Computed values

Calculations on orthorhombic CaZn (Cmcm, orthorhombic) (+2.4% shear strain between [100] and [010]) with DFT-LDA yield an average DOS within approximately ±0.2 eV of the Fermi level of 0.828 states/eV per atom, an elastic strain energy of 0.799 meV per atom and a shear stress component of 0.430 GPa. With v2-sregTM, we obtain for cubic Na2LiNiH6 (Fm-3m, cubic) (at 3 GPa) an average DOS within approximately ±0.2 eV of the Fermi level of 0.258 states/eV per atom. With HSE06 hybrid DFT, we obtain for monoclinic Tl4SSe (C2/m, monoclinic) (-2.4% biaxial strain in the (010) plane, other dimensions held) an average DOS within approximately ±0.2 eV of the Fermi level of 0.060 states/eV per atom. Calculations on tetragonal Mn4CoIr3 (I4/mmm, tetragonal) with DFT (PBEsol) yield an average DOS within approximately ±0.2 eV of the Fermi level of 0.703 states/eV per atom, a spin polarization ratio near the Fermi energy of 77.18 %, a largest single-site spin moment (m_max) of 3.167 Bohr magnetons, an orbital magnetic moment μ_L of the most magnetic species of 0.079 Bohr magnetons, a polycrystalline shear modulus in the Voigt-Reuss-Hill approximation of 96.63 GPa and an aggregate Young's modulus Y (VRH) of 255.4 GPa. With r2SCAN meta-GGA, we obtain for tetragonal SrZrSb (I4/mmm, tetragonal) an average DOS within approximately ±0.2 eV of the Fermi level of 0.880 states/eV per atom. Calculations on ScCu3O6 (Cmmm) (-1.5% uniaxial strain along [010], other dimensions held) with r2SCAN meta-GGA yield an average DOS within approximately ±0.2 eV of the Fermi level of 0.649 states/eV per atom, an elastic strain energy of 2.771 meV per atom and a longitudinal stress in uniaxial tension (+) or compression (−) of -5.361 GPa. Calculations on orthorhombic KCaHf2O6 (Cmmm, orthorhombic) with DFT-LDA yield an average DOS within approximately ±0.2 eV of the Fermi level of 0.674 states/eV per atom. Calculations on FePtPdMn (I-4m2) with DFT (PBEsol) (remark: not the ground state) yield an average DOS within approximately ±0.2 eV of the Fermi level of 0.984 states/eV per atom, a ⟨v_F⟩ of 2.792 10⁵ m/s, a spin polarization ratio near the Fermi energy of -44.08 %, a largest single-site spin moment (m_max) of 3.511 Bohr magnetons, a MAE per atom (> 0 for easy axis) of 1.220 meV per atom and a MAE per unit volume (positive for easy-axis anisotropy) of 14.24 MJ/m³. With HLE17, we obtain for Re2MoTe6 (C2/m) (at 8 GPa) an average DOS within approximately ±0.2 eV of the Fermi level of 0.539 states/eV per atom. Calculations on hexagonal PuRhIn (P-62m, hexagonal) with HSE06 hybrid DFT (remark: not the ground state) yield an average DOS within approximately ±0.2 eV of the Fermi level of 0.591 states/eV per atom, a spin polarization ratio near the Fermi energy of 16.47 % and a largest single-site spin moment (m_max) of 4.911 Bohr magnetons. With r2SCAN meta-GGA, we obtain for orthorhombic Ta7W (Cmmm, orthorhombic) an average DOS within approximately ±0.2 eV of the Fermi level of 1.151 states/eV per atom. Calculations on Co2InAg3Cu4 (Amm2) with HISS yield an average DOS within approximately ±0.2 eV of the Fermi level of 0.262 states/eV per atom, a spin polarization ratio near the Fermi energy of -1.94 % and a largest single-site spin moment (m_max) of 1.912 Bohr magnetons. Calculations on cubic Cr3Ge (Pm-3n, cubic) (+0.5% uniaxial strain along [111]) with DFT-LDA yield an average DOS within approximately ±0.2 eV of the Fermi level of 0.753 states/eV per atom. With r²SCAN+SOC, we obtain for tetragonal Mn2PtPdNi2 (P4/mmm, tetragonal) an average DOS within approximately ±0.2 eV of the Fermi level of 0.591 states/eV per atom, a largest single-site spin moment (m_max) of 3.935 Bohr magnetons and a max. abs. orbital moment on a single atom of 0.061 Bohr magnetons. Calculations on orthorhombic Ti3Ga5 (Pmmm, orthorhombic) with AM05 yield an average DOS within approximately ±0.2 eV of the Fermi level of 0.542 states/eV per atom. Calculations on cubic NbLi7 (Fm-3m, cubic) with r2SCAN meta-GGA (remark: doubtful: a missing or small moment may come from starting with too little spin, or none) yield an average DOS within approximately ±0.2 eV of the Fermi level of 1.490 states/eV per atom. With TM, we obtain for tetragonal Zr2Ge (P4/nmm, tetragonal) an average DOS within approximately ±0.2 eV of the Fermi level of 0.645 states/eV per atom. With r²SCAN+rVV10, we obtain for monoclinic PtWS4 (C2/m, monoclinic) an average DOS within approximately ±0.2 eV of the Fermi level of 0.439 states/eV per atom. Calculations on tetragonal Ti5RuFe4 (P4/mmm, tetragonal) with DFT (PBEsol) yield an average DOS within approximately ±0.2 eV of the Fermi level of 0.337 states/eV per atom. With r2SCAN meta-GGA, we obtain for tetragonal TaCo4Al5 (P4/mmm, tetragonal) an average DOS within approximately ±0.2 eV of the Fermi level of 0.398 states/eV per atom, a polycrystalline shear modulus in the Voigt-Reuss-Hill approximation of 125.7 GPa, an aggregate Young's modulus Y (VRH) of 308.9 GPa, a C11 of 347.4 GPa, a C12 of 106.2 GPa and a C13 of 127.3 GPa. Calculations on tetragonal SrMg2Ag4 (I4/mmm, tetragonal) with r2SCAN meta-GGA (remark: doubtful) yield an average DOS within approximately ±0.2 eV of the Fermi level of 0.326 states/eV per atom. Calculations on orthorhombic La4CoBiSb (Amm2, orthorhombic) with HSE06 hybrid DFT yield an average DOS within approximately ±0.2 eV of the Fermi level of 0.510 states/eV per atom. Calculations on trigonal TiMoTaC3 (P3m1, trigonal) with HSE06 hybrid DFT yield an average DOS within approximately ±0.2 eV of the Fermi level of 0.262 states/eV per atom. Calculations on CsCl-type LuZn with PBEsol+D3(BJ) yield an average DOS within approximately ±0.2 eV of the Fermi level of 0.865 states/eV per atom and a ⟨v_F⟩ of 3.901 10⁵ m/s.